formula  space group  theory  remark  result
cobalt digermanide (CoGe2)  C2/m, monoclinic  DFT (r2SCAN)  -  CIE L* 77; color coordinate a* 0.00; b* 2; C* 2
CuTiTe2  P21/m, monoclinic  DFT (r2SCAN)  -  Te 5p electron count per atom (filled states) 4.6; occupied Te 5p band center relative to the Fermi level -3.36 eV
Ba2Co(OH)6  P21/c, monoclinic  r2SCAN+U  -  H 1s electron count per atom (filled states) 0.3; H 1s-band center vs. VBM (occupied states) -5.85 eV
CaNi2Sn  P63/mmc, hexagonal  DFT (r2SCAN)  metallic, and in good metals electrons carry most of the heat  bulk/shear modulus ratio 1.99; longitudinal elastic wave velocity (vl) 4.42 km/s; shear wave velocity 2.43 km/s; mean sound velocity vm 2.70 km/s; Debye temperature (ΘD) 298 K; glass limit of κ_lat 0.71 W/m-K
LaMg4Ge2  P42/mnm, tetragonal  DFT (r2SCAN)  -  absorptive part of the interband relative permittivity at 0.5 eV 40; absorptive part of the interband relative permittivity at 0.75 eV 38; absorptive part of the interband relative permittivity at 1 eV 36; absorptive part of the interband relative permittivity at 1.25 eV 27; absorptive part of the interband relative permittivity at 1.5 eV 22; absorptive part of the interband relative permittivity at 2 eV 22
ScMnRuSi2  I-4m2, tetragonal  DFT (r2SCAN)  -  saturation magnetization 0.43 T; Fermi-level spin polarization 44 %
UTiI6  C2/m, monoclinic  hybrid DFT (HSE06)  -  max abs(m) in U atomic spheres 2.19 Bohr magnetons; max abs(m) in Ti atomic spheres 1.50 Bohr magnetons
C8H6EuNO8  P-1, triclinic  hybrid DFT (HSE06)  -  computed lowest direct bandgap 2.81 eV
HoRh4B4  P42/nmc, tetragonal  DFT (r2SCAN)  -  ⟨q_Bader⟩(Ho) 1.78 e; ⟨q_Bader⟩(Rh) -0.34 e; ⟨q_Bader⟩(B) -0.11 e
BaHgUBr6  P-31c, trigonal  r2SCAN+rVV10  -  magnetic moment per atom 0.22 μ_B/atom
MnSn2TeO8  Cmmm  r2SCAN+U  -  DOS(EF) 0.098 per eV per atom
Mg30CrVO32  P4/mmm, tetragonal  r2SCAN+U  -  Nv at 300 K 5.5e+20 cm⁻³; ΔE to next VB (same spin) 1.54 eV; energy distance to the opposite-spin VBM 0.98 eV
KCl2F8  I422, tetragonal  DFT (r2SCAN)  -  DOS(EF) 1.01 per eV per atom
Rb3Fe(PO4)2  C2/m, monoclinic  r2SCAN+U  -  site-averaged Fe spin moment (incl. induced contributions) 5 Bohr magnetons
Ta2NiSi2  C2/m, monoclinic  DFT (r2SCAN)  -  absorptive part of the interband relative permittivity at 3 eV 16; absorptive part of the interband relative permittivity at 5 eV 12
RbAgAuBr6  P1, triclinic  r2SCAN+rVV10  -  volume 33.2 Å³ per atom